Calculated properties

MgNiO2 (P4/mmm, No. 123); the spin-polarised Bethe-Salpeter equation (on G0W0's levels from HSE06); lowest crystal-field (d-d) exciton energy calculated with the BSE 1.17 eV